Relaxed structures from a DFT study of N on O's site near the interface of amorphous Al2O3 on amorphous InGaZnO4

They can include metastable forms and reference structures, such as a clean host or a free molecule. Learned potentials proposed many of the starting structures, and made any amorphous part.

A periodic cell (Al52Ga20In20NO157Zn20, charge -1), relaxed in HSE06:
270
Lattice="11 0 0 0 11 0 0 0 25.6374" pbc="T T T"
O 7.551 9.461 0.175
O 0.251 9.886 0.16
Ga 8.3 3.716 0.295
In 2.544 3.908 0.5
Zn 6.901 0.229 0.636
O 5.684 7.181 0.62
Zn 3.535 0.592 0.69
Ga 5.672 5.281 1.012
In 3.549 7.465 1.023
In 9.386 9.04 0.967
O 8.982 5.286 1.057
O 1.382 7.7 1.071
O 5.815 3.209 1.155
O 3.822 5.36 1.245
In 10.959 6.101 1.154
O 9.056 2.635 1.611
Zn 10.966 2.855 1.618
O 3.312 9.884 1.626
O 0.365 0.919 1.659
O 3.002 2.191 1.723
Zn 1.445 9.632 1.744
O 0.947 4.421 2.162
O 5.842 0.344 2.308
O 9.675 7.518 2.43
O 8.783 10.469 2.451
Ga 5.824 2.152 2.594
O 6.362 5.527 2.78
Zn 8.466 5.761 2.929
Ga 10.351 0.219 2.991
O 4.238 7.666 3
O 0.452 9.71 3.441
Ga 2.813 2.081 3.536
Zn 8.912 2.819 3.55
In 4.217 9.808 3.48
O 1.067 6.678 3.601
Ga 10.776 7.944 3.847
O 7.169 2.094 3.875
O 4.592 2.716 3.884
Zn 4.929 4.716 3.913
Ga 1.332 4.829 3.978
In 7.311 10.935 4.041
In 6.075 7.297 4.086
O 9.429 4.542 4.171
Zn 2.874 7.07 4.233
O 6.059 9.328 4.194
O 3.026 0.415 4.377
O 10.052 1.332 4.378
O 1.504 2.964 4.428
O 3.183 5.157 4.572
O 7.946 6.811 4.837
O 2.939 8.807 5.091
Zn 1.545 10.136 5.084
O 6.293 4.299 5.39
Ga 5.725 2.553 5.524
O 10.556 8.169 5.616
O 8.402 10.17 5.675
O 6.086 0.761 5.785
Zn 0.077 3.186 5.917
In 8.393 4.88 5.934
O 0.883 5.06 5.855
O 5.13 6.905 5.906
Zn 3.855 0.747 6.19
In 9.752 0.612 6.345
In 8.601 8.136 6.391
O 9.272 2.792 6.591
In 2.721 4.166 6.622
N 4.172 2.62 6.729
Zn 0.293 6.673 6.707
O 0.637 10.723 6.657
In 3.824 8.104 6.924
Zn 5.659 5.364 7.007
O 4.32 10.198 7.186
O 9.424 6.287 7.271
O 1.225 2.933 7.463
In 6.679 10.685 7.491
O 1.696 7.789 7.601
O 7.317 4.6 7.785
O 7.146 8.641 7.751
O 3.912 5.429 7.911
Ga 0.846 9.441 7.955
O 8.622 0.525 8.098
In 8.121 2.649 8.445
O 6.262 1.778 8.601
Ga 4.521 2.379 8.565
O 10.226 9.155 8.792
Zn 8.541 5.62 8.959
O 4.257 8.265 8.987
Ga 4.053 10.174 9.055
In 0.334 3.188 9.266
O 2.079 9.799 9.316
O 3.638 0.972 9.382
O 5.938 10.309 9.535
O 9.397 3.853 9.576
O 0.13 1.186 9.748
Ga 4.4 5.409 9.717
Zn 2.291 7.765 9.672
In 6.402 8.166 9.676
O 4.471 3.542 10.049
O 6.071 6.112 9.978
In 9.535 10.95 9.969
O 1.875 4.14 10.14
Zn 1.879 0.522 10.191
O 8.462 7.099 10.205
Ga 10.081 7.969 10.264
Zn 6.308 1.008 10.495
O 0.615 7.029 10.507
O 8.204 1.457 10.581
O 3.331 6.502 10.82
Ga 3.054 3.118 11.232
O 9.794 9.435 11.401
In 1.406 5.485 11.741
Zn 7.344 6.135 11.739
O 5.875 8.68 11.729
O 2.249 1.566 11.761
In 9.139 2.818 11.805
O 3.346 9.406 11.913
Ga 4.296 7.601 12.031
O 10.921 3.807 12.11
O 5.372 1.214 12.162
O 8.084 4.509 12.399
Zn 4.992 10.35 12.472
O 3.052 4.335 12.561
O 10.195 1.206 12.874
O 5.692 6.513 12.866
Ga 1.026 1.343 13.11
O 8.29 7.716 13.223
Ga 9.714 8.897 13.171
Ga 2.248 9.111 13.374
Zn 4.49 5.059 13.507
O 3.203 7.376 13.534
O 0.512 8.271 13.491
Ga 5.978 2.038 13.659
O 0.695 5.581 13.736
Ga 6.556 8.139 13.664
O 7.833 2.204 13.798
Al 10.986 4.007 13.874
O 1.535 10.791 13.943
O 5.895 3.818 14.005
Al 7.745 4.104 14.084
O 6.164 9.977 14.076
O 1.039 2.688 14.342
Al 0.663 6.984 14.716
O 9.498 9.931 14.659
In 9.311 1.033 14.817
O 9.485 3.927 14.835
O 7.446 5.561 15.128
O 3.085 9.237 15.155
O 5.312 1.407 15.314
O 4.11 5.704 15.423
Al 3.641 7.518 15.374
O 5.706 7.59 15.382
Al 6.158 10.85 15.608
O 10.207 7.22 15.652
Al 1.926 10.447 15.682
O 1.974 6.778 15.827
O 3.071 3.4 15.889
Al 5.808 5.73 15.913
Al 1.39 2.553 16.116
Al 8.647 6.479 16.086
Al 9.825 8.956 16.111
O 7.775 0.304 16.197
Al 2.494 5.057 16.156
O 2.215 1.015 16.319
O 10.523 1.897 16.395
Al 4.609 2.73 16.392
O 0.705 4.271 16.44
O 8.199 8.215 16.441
O 0.464 9.659 16.408
Al 9.839 3.587 16.677
O 5.736 4.082 16.788
O 5.534 9.772 16.846
Al 6.506 8.218 16.967
O 8.069 2.804 17.209
O 8.93 5.136 17.237
O 3.939 7.692 17.343
O 6.643 6.361 17.447
Al 7.277 4.318 17.624
Al 7.88 1.148 17.746
O 2.71 10.185 17.727
O 4.305 1.893 17.908
O 2.593 5.222 17.924
Al 4.177 9.335 17.861
O 1.52 2.527 18.129
Al 0.973 9.578 18.114
Al 2.633 1.057 18.152
Al 2.726 6.894 18.362
O 10.273 3.473 18.533
Al 1.106 4.32 18.484
O 1.359 7.95 18.607
O 10.163 9.072 18.561
O 6.498 0.544 18.673
O 9.313 0.8 18.726
Al 10.88 1.789 18.723
O 6.728 8.49 18.75
O 0.825 0.179 18.882
O 0.084 5.746 18.863
Al 9.442 5.027 19.217
Al 7.195 6.776 19.175
Al 10.67 7.42 19.282
O 7.452 4.706 19.351
O 8.924 6.814 19.382
Al 5.112 1.5 19.465
O 4.546 9.359 19.645
Al 9.474 10.3 19.645
Al 6.377 9.975 19.794
O 3.341 0.886 19.89
O 3.458 6.762 19.971
O 1.826 4.266 20.308
O 5.944 6.38 20.378
O 0.416 1.888 20.509
O 5.955 2.796 20.456
O 7.989 10.178 20.511
Al 0.95 0.175 20.749
Al 4.845 7.769 20.739
Al 6.142 4.611 20.777
O 5.564 0.351 20.891
O 9.771 4.679 20.943
O 2.056 9.751 20.855
Al 3.744 10.466 20.945
Al 2.93 5.46 21.024
O 0.099 7.448 21.004
O 10.419 10.349 21.094
Al 1.295 3.026 21.441
O 6.196 8.783 21.469
O 4.351 4.56 21.633
Al 6.576 1.663 21.803
Al 0.065 5.751 21.793
Al 1.661 8.148 21.75
O 3.613 8.261 22
O 1.832 6.275 22.146
Al 7.585 9.621 22.131
O 8.239 2.337 22.229
O 7.173 4.838 22.295
Al 8.857 4.188 22.377
O 2.668 2.44 22.477
O 0.986 0.414 22.566
O 0.458 3.986 22.631
O 3.854 10.936 22.752
Al 4.116 3.351 22.904
Al 10.59 10.204 22.872
O 6.991 0.108 23.012
O 9.041 9.057 22.988
O 5.587 2.386 23.12
O 9.777 5.908 23.07
O 0.747 8.813 23.247
Al 2.455 0.849 23.3
O 5.027 6.45 23.606
Al 4.143 7.917 23.613
Al 6.567 5.744 23.691
Al 9.272 7.432 23.728
Al 5.339 10.837 23.717
Al 8.67 1.704 23.839
O 9.963 0.518 24.163
O 9.303 3.52 24.178
O 7.575 7.141 24.173
O 5.351 9.131 24.226
Al 0.084 3.929 24.311
O 4.024 3.439 24.677
O 2.829 8.055 24.745
O 2.145 0.551 24.966
Al 5.696 2.633 25.006
Al 1.026 8.357 24.969
O 6.675 4.588 25.075
O 5.176 0.805 25.21
O 7.487 1.953 25.159
O 0.988 5.123 25.209
O 10.259 7.625 25.189
Al 6.537 8.203 25.156
O 0.562 2.566 25.315
Al 0.419 0.732 25.445

A periodic cell (Al52Ga20In20NO157Zn20, charge -1), relaxed in HSE06:
270
Lattice="11 0 0 0 11 0 0 0 25.6374" pbc="T T T"
O 7.564 9.455 0.199
O 0.262 9.886 0.183
Ga 8.331 3.751 0.292
In 2.585 3.953 0.481
O 5.714 7.175 0.638
Zn 6.891 0.217 0.651
Zn 3.545 0.575 0.698
In 3.578 7.518 1.033
In 9.403 9.047 1.002
Ga 5.681 5.282 1.054
O 8.973 5.328 1.086
O 1.387 7.699 1.094
O 5.785 3.213 1.167
In 10.96 6.113 1.159
O 3.832 5.403 1.258
O 9.161 2.674 1.546
Zn 0.064 2.861 1.6
O 3.342 9.809 1.555
O 0.412 0.92 1.678
O 3.023 2.23 1.669
Zn 1.469 9.647 1.776
O 0.972 4.461 2.17
O 5.752 0.295 2.289
O 8.816 10.517 2.433
O 9.688 7.529 2.49
Ga 5.809 2.114 2.584
O 6.373 5.518 2.833
Ga 10.383 0.242 3.018
Zn 8.485 5.786 2.966
O 4.295 7.706 3.016
In 4.267 9.879 3.443
Ga 2.807 2.048 3.476
Zn 8.934 2.836 3.465
O 0.449 9.711 3.463
O 7.267 2.003 3.665
O 1.088 6.691 3.677
O 4.593 2.64 3.914
Ga 10.796 7.968 3.905
Zn 4.994 4.652 3.982
Ga 1.392 4.85 3.972
O 2.909 0.354 4.107
In 6.087 7.327 4.111
In 7.368 10.937 4.062
O 9.421 4.518 4.21
Zn 2.918 7.095 4.222
O 6.07 9.37 4.299
O 10.151 1.391 4.407
O 1.559 2.994 4.403
O 3.228 5.175 4.592
O 7.939 6.789 4.89
Zn 1.641 10.195 5.03
O 2.969 8.811 5.085
O 6.209 4.129 5.493
O 8.635 10.091 5.521
Ga 5.466 2.397 5.651
O 10.617 8.178 5.693
Zn 0.06 3.143 5.769
O 6.479 0.911 5.864
In 8.346 4.832 5.948
O 0.897 5.012 5.901
O 5.169 6.898 5.947
In 9.728 0.625 6.34
In 8.62 8.153 6.428
O 9.331 2.79 6.648
In 2.734 4.229 6.595
Zn 0.293 6.639 6.716
O 0.874 10.847 6.727
N 3.976 2.542 6.813
In 3.917 8.234 6.864
Zn 5.658 5.343 7.026
Zn 2.516 1.163 7.175
O 4.287 10.312 7.204
O 9.415 6.271 7.277
O 1.23 2.733 7.371
In 6.484 10.736 7.535
O 1.736 7.756 7.581
O 7.317 4.579 7.819
O 7.144 8.737 7.776
Ga 0.876 9.386 7.91
O 3.936 5.345 7.964
O 8.574 0.498 8.078
In 8.089 2.62 8.419
Ga 4.495 2.431 8.621
O 6.205 1.8 8.676
O 10.234 9.132 8.709
Zn 8.567 5.589 8.965
O 4.263 8.246 8.955
Ga 3.978 10.164 9.047
O 3.355 1.015 9.154
In 0.312 3.089 9.189
O 2.057 9.738 9.343
O 9.407 3.796 9.565
Zn 2.305 7.671 9.584
O 5.801 10.355 9.611
O 0.136 1.107 9.724
In 6.367 8.174 9.668
Ga 4.418 5.388 9.758
In 9.502 10.915 9.909
O 6.075 6.112 9.997
O 4.455 3.519 10.136
O 1.824 4.075 10.087
O 8.46 7.096 10.173
Ga 10.083 7.951 10.199
Zn 1.819 0.382 10.337
O 0.598 6.981 10.435
Zn 6.319 1.021 10.555
O 8.205 1.426 10.58
O 3.314 6.484 10.815
Ga 2.982 3.105 11.245
O 9.812 9.415 11.343
In 1.34 5.456 11.697
Zn 7.344 6.147 11.741
O 5.847 8.672 11.721
O 2.241 1.528 11.79
In 9.135 2.808 11.79
O 3.315 9.432 11.914
Ga 4.27 7.598 12.023
O 10.921 3.778 12.109
O 5.329 1.215 12.179
O 8.082 4.505 12.381
O 2.99 4.344 12.549
Zn 4.974 10.341 12.478
O 10.183 1.204 12.878
O 5.666 6.505 12.861
Ga 1.006 1.331 13.145
Ga 9.698 8.888 13.121
O 8.261 7.72 13.17
Ga 2.231 9.112 13.383
Zn 4.449 5.054 13.497
O 3.192 7.385 13.528
O 0.494 8.267 13.466
Ga 5.95 2.043 13.669
O 0.648 5.583 13.7
Ga 6.532 8.128 13.661
O 7.808 2.199 13.784
Al 10.973 3.999 13.875
O 5.875 3.828 13.986
O 1.509 10.78 13.969
Al 7.733 4.103 14.067
O 6.149 9.971 14.074
O 1.042 2.694 14.346
O 9.475 9.925 14.607
Al 0.642 6.975 14.69
In 9.286 1.033 14.812
O 9.468 3.908 14.825
O 7.438 5.562 15.11
O 3.065 9.228 15.16
O 5.302 1.405 15.323
O 4.098 5.699 15.417
Al 3.624 7.511 15.374
O 5.697 7.585 15.379
O 10.182 7.212 15.619
Al 6.145 10.844 15.609
Al 1.912 10.435 15.712
O 1.954 6.764 15.799
O 3.062 3.396 15.894
Al 5.801 5.722 15.902
Al 1.379 2.548 16.123
Al 8.628 6.472 16.092
Al 9.805 8.95 16.051
O 7.769 0.29 16.195
Al 2.478 5.052 16.156
O 2.205 1.011 16.325
O 10.511 1.889 16.379
Al 4.596 2.725 16.407
O 0.691 4.267 16.432
O 8.191 8.22 16.43
O 0.426 9.655 16.415
Al 9.829 3.576 16.674
O 5.731 4.078 16.782
O 5.517 9.764 16.843
Al 6.499 8.216 16.965
O 8.061 2.79 17.207
O 8.921 5.124 17.228
O 3.924 7.682 17.337
O 6.649 6.359 17.433
Al 7.272 4.304 17.625
Al 7.877 1.134 17.749
O 2.687 10.169 17.714
O 4.293 1.888 17.92
O 2.579 5.221 17.92
Al 4.16 9.325 17.861
O 1.508 2.525 18.129
Al 0.942 9.566 18.127
Al 2.616 1.047 18.162
Al 2.72 6.887 18.371
O 10.262 3.465 18.533
Al 1.1 4.316 18.495
O 1.351 7.938 18.603
O 10.168 9.069 18.614
O 6.491 0.532 18.67
O 9.31 0.794 18.733
Al 10.874 1.786 18.743
O 6.723 8.483 18.746
O 0.827 0.179 18.887
O 0.076 5.737 18.873
Al 9.435 5.017 19.227
Al 7.191 6.77 19.172
O 7.449 4.697 19.348
Al 10.664 7.413 19.298
O 8.918 6.803 19.379
Al 5.108 1.489 19.473
O 4.537 9.348 19.641
Al 9.468 10.301 19.669
Al 6.37 9.964 19.799
O 3.332 0.87 19.895
O 3.458 6.754 19.972
O 1.832 4.257 20.308
O 5.942 6.371 20.373
O 0.418 1.887 20.517
O 5.961 2.784 20.46
O 7.98 10.176 20.519
Al 4.844 7.758 20.744
Al 0.951 0.172 20.761
Al 6.141 4.602 20.785
O 5.558 0.339 20.89
O 2.047 9.739 20.861
O 9.765 4.674 20.952
Al 2.93 5.454 21.029
O 0.096 7.441 21.017
Al 3.739 10.45 20.954
O 10.412 10.364 21.114
Al 1.304 3.02 21.448
O 6.195 8.773 21.463
O 4.354 4.554 21.625
Al 6.582 1.648 21.814
Al 0.064 5.746 21.806
Al 1.655 8.143 21.769
O 3.615 8.258 22.004
Al 7.581 9.611 22.139
O 8.243 2.329 22.248
O 1.835 6.27 22.15
O 7.171 4.833 22.304
Al 8.854 4.182 22.388
O 2.679 2.436 22.482
O 0.993 0.415 22.573
O 0.467 3.987 22.631
O 3.856 10.927 22.756
Al 4.13 3.348 22.9
Al 10.589 10.209 22.89
O 6.982 0.096 23.013
O 9.04 9.055 22.995
O 5.597 2.384 23.123
O 9.78 5.91 23.08
Al 2.463 0.846 23.31
O 0.742 8.813 23.263
O 5.031 6.441 23.604
Al 4.146 7.906 23.619
Al 6.572 5.74 23.708
Al 9.279 7.434 23.742
Al 5.337 10.827 23.727
Al 8.679 1.706 23.864
O 9.969 0.513 24.176
O 9.314 3.525 24.182
O 7.58 7.141 24.176
O 5.357 9.119 24.238
Al 0.101 3.916 24.311
O 4.048 3.467 24.665
O 2.825 8.035 24.741
O 2.157 0.527 24.97
Al 5.706 2.638 25.017
Al 1.035 8.362 24.991
O 6.696 4.591 25.098
O 5.181 0.808 25.208
O 7.49 1.954 25.179
O 0.986 5.117 25.215
O 10.26 7.631 25.209
Al 6.554 8.2 25.171
O 0.589 2.548 25.292
Al 0.436 0.723 25.458

A periodic cell (Al52Ga20In20O158Zn20), relaxed in r2SCAN:
270
Lattice="11 0 0 0 11 0 0 0 25.6374" pbc="T T T"
O 0.35 10.087 0.109
Ga 8.359 3.67 0.218
O 7.518 9.505 0.209
In 2.553 3.822 0.503
Zn 3.627 0.506 0.727
O 5.632 7.129 0.664
Zn 6.955 0.304 0.76
Ga 5.683 5.204 1.007
In 9.418 9.21 0.96
O 5.79 3.181 1.115
O 8.988 5.269 1.07
In 3.507 7.499 1.084
O 1.329 7.779 1.124
In 10.964 6.103 1.201
O 3.802 5.264 1.423
Zn 10.981 2.551 1.476
O 9.095 2.605 1.576
O 3.288 9.804 1.644
O 3.222 2.159 1.794
Zn 1.377 9.797 1.83
O 0.958 4.171 2.054
O 5.749 0.369 2.339
O 0.79 0.968 2.39
O 9.472 7.636 2.389
O 8.83 10.704 2.373
Ga 5.543 2.191 2.599
Zn 8.207 6.048 2.662
O 6.279 5.432 2.801
O 4.046 7.515 3.107
Ga 10.343 0.196 3.284
Zn 4.167 4.708 3.346
Ga 2.29 1.767 3.352
Zn 8.932 2.862 3.481
O 0.691 6.51 3.487
In 4.194 9.748 3.53
O 0.334 9.581 3.572
O 7.149 2.175 3.748
Ga 0.959 4.641 3.85
Ga 10.48 7.874 3.927
O 4.644 2.949 3.993
O 6.091 9.188 4.025
In 7.227 10.928 4.008
Zn 2.447 7.137 4.173
In 5.91 7.115 4.155
O 2.961 0.358 4.388
O 10.069 4.256 4.396
O 9.904 1.375 4.592
O 1.546 2.939 4.566
O 2.721 5.251 4.56
O 7.966 6.633 4.653
O 2.904 8.74 5.128
Zn 1.534 10.069 5.156
Ga 6.156 2.664 5.337
O 8.462 10.016 5.453
O 5.864 0.837 5.729
Zn 10.984 2.922 5.711
O 10.363 7.806 5.724
In 8.644 4.996 5.804
Zn 3.803 0.867 6.143
O 5.102 4.03 6.155
O 5.488 7.196 6.171
O 7.716 3.218 6.275
In 8.339 8.094 6.409
In 9.719 0.345 6.481
In 2.828 4.367 6.514
O 0.643 10.621 6.712
O 0.719 4.613 6.995
Zn 0.151 6.502 7.008
In 3.768 8.167 6.979
O 3.189 2.408 7.16
O 10.153 2.308 7.279
O 4.191 10.336 7.35
O 9.023 6.226 7.45
O 5.438 4.034 7.597
Zn 5.412 5.972 7.634
O 1.537 7.81 7.613
In 6.359 10.742 7.594
O 3.422 6.009 7.665
O 7.107 8.804 7.909
O 8.392 0.368 8.079
Ga 0.831 9.423 8.102
In 8.074 2.489 8.273
O 6.108 1.694 8.539
Ga 4.439 2.54 8.543
In 0.18 3.347 8.827
O 10.149 9.15 8.824
O 4.215 8.311 9.097
Zn 8.278 5.652 9.199
Zn 2.424 6.959 9.197
Ga 3.851 10.228 9.292
O 6.212 6.071 9.415
O 1.972 10.011 9.395
O 9.114 3.905 9.452
O 3.584 1.202 9.635
In 6.368 8.26 9.794
O 10.842 1.451 9.864
O 1.857 3.82 9.926
O 5.708 10.339 9.876
In 9.423 10.934 9.965
Zn 1.601 0.749 10.077
O 4.668 3.521 10.182
O 0.562 6.758 10.29
Ga 10.143 7.921 10.267
O 8.414 7.187 10.406
Zn 6.131 1.188 10.508
O 8.056 1.438 10.56
Ga 4.926 5.282 10.565
O 3.359 6.36 10.787
Ga 3.108 2.807 11.086
O 9.903 9.422 11.404
In 9.192 2.813 11.584
In 1.426 5.256 11.572
O 2.168 1.402 11.798
O 3.404 9.399 11.88
Ga 4.213 7.59 11.978
O 5.9 8.533 12.007
O 10.897 3.821 12.075
Zn 7.676 6.3 12.092
O 5.221 1.312 12.214
O 5.55 5.995 12.165
O 3.048 4.122 12.395
O 8.132 4.484 12.396
Zn 5.005 10.407 12.372
O 10.116 1.209 12.852
Ga 0.946 1.304 13.098
Ga 9.836 8.954 13.16
O 8.33 7.774 13.313
Ga 2.275 9.149 13.326
O 0.579 8.236 13.428
Zn 4.358 4.916 13.48
O 3.263 7.353 13.518
Ga 5.936 2.062 13.691
O 0.819 5.515 13.705
Al 10.978 4 13.832
Ga 6.692 8.475 13.774
O 7.777 2.201 13.871
O 1.462 10.753 13.949
O 5.878 3.859 14.062
Al 7.768 4.052 14.07
O 6.271 10.237 14.063
O 0.986 2.658 14.336
Al 0.719 6.945 14.642
O 9.52 9.942 14.648
In 9.308 1.066 14.812
O 9.504 3.931 14.842
O 7.481 5.585 15.045
O 3.127 9.267 15.107
O 5.758 7.637 15.236
Al 3.67 7.543 15.324
O 5.308 1.463 15.373
O 4.145 5.724 15.36
O 10.258 7.217 15.584
Al 1.944 10.457 15.657
Al 6.201 10.963 15.666
O 3.067 3.429 15.837
Al 5.849 5.708 15.832
O 2.005 6.81 15.804
Al 8.699 6.476 16.012
Al 1.386 2.56 16.092
Al 2.496 5.083 16.121
Al 9.869 8.952 16.084
O 7.839 0.31 16.244
O 2.223 1.028 16.304
O 10.536 1.906 16.442
Al 4.609 2.794 16.382
O 8.235 8.213 16.388
O 0.494 9.663 16.401
O 0.717 4.287 16.457
Al 9.858 3.61 16.684
O 5.754 4.12 16.79
O 5.563 9.78 16.799
Al 6.544 8.232 16.925
O 8.088 2.833 17.224
O 8.94 5.168 17.214
O 3.987 7.713 17.292
O 6.636 6.408 17.388
Al 7.296 4.346 17.622
O 2.74 10.206 17.717
Al 7.931 1.182 17.767
Al 4.209 9.355 17.828
O 4.3 1.949 17.889
O 2.627 5.244 17.889
Al 2.654 1.08 18.132
O 1.54 2.54 18.14
Al 0.999 9.601 18.101
Al 2.762 6.918 18.317
Al 1.135 4.345 18.463
O 6.509 0.57 18.638
O 10.289 3.495 18.558
O 1.403 7.981 18.607
O 10.191 9.088 18.553
Al 10.908 1.809 18.731
O 6.779 8.535 18.71
O 9.337 0.834 18.78
O 0.854 0.187 18.911
O 0.11 5.768 18.863
Al 7.227 6.815 19.137
Al 9.469 5.048 19.246
O 7.475 4.76 19.338
Al 10.706 7.441 19.282
Al 5.125 1.548 19.413
O 8.953 6.842 19.393
O 4.577 9.387 19.623
Al 9.507 10.305 19.64
Al 6.417 10.01 19.753
O 3.39 0.91 19.869
O 3.476 6.796 19.937
O 1.861 4.285 20.274
O 5.97 6.44 20.348
O 5.943 2.872 20.381
O 8.022 10.162 20.509
O 0.459 1.885 20.569
Al 6.153 4.681 20.75
Al 4.843 7.791 20.73
Al 0.981 0.199 20.782
O 5.632 0.407 20.867
Al 3.817 10.509 20.918
O 9.785 4.681 20.978
Al 2.945 5.493 20.99
O 0.143 7.485 21.003
O 2.112 9.832 20.96
O 10.47 10.358 21.092
Al 1.345 3.072 21.431
O 6.163 8.822 21.473
O 4.374 4.609 21.596
Al 6.529 1.776 21.71
Al 0.078 5.777 21.828
Al 1.707 8.145 21.778
O 3.623 8.214 22.022
O 1.857 6.274 22.144
Al 7.587 9.571 22.105
O 8.196 2.305 22.198
O 7.182 4.853 22.277
O 2.745 2.434 22.401
Al 8.848 4.143 22.399
O 0.531 4 22.647
O 3.978 10.906 22.717
O 0.991 0.422 22.823
Al 10.51 10.034 22.81
Al 4.137 3.424 22.888
O 9.021 8.936 22.913
O 7.077 0.066 23.079
O 5.596 2.424 23.09
O 9.825 5.944 23.1
Al 2.636 0.869 23.254
O 0.763 8.797 23.261
O 5.013 6.371 23.628
Al 4.141 7.845 23.641
Al 8.399 1.345 23.701
Al 6.582 5.725 23.705
Al 9.255 7.397 23.803
Al 5.399 10.761 23.77
O 9.821 0.335 23.976
O 9.291 3.612 24.15
Al 0.058 3.897 24.303
O 7.564 7.118 24.26
O 5.351 9.063 24.258
Al 0.528 0.655 24.735
O 4.029 3.472 24.661
O 2.814 8.004 24.764
O 2.341 0.66 24.932
Al 5.708 2.623 24.992
Al 1.037 8.408 25.013
O 7.503 1.92 25.134
O 6.692 4.549 25.059
O 5.22 0.791 25.199
O 0.454 2.388 25.196
O 0.979 5.048 25.247
O 10.264 7.731 25.221
Al 6.535 8.19 25.253
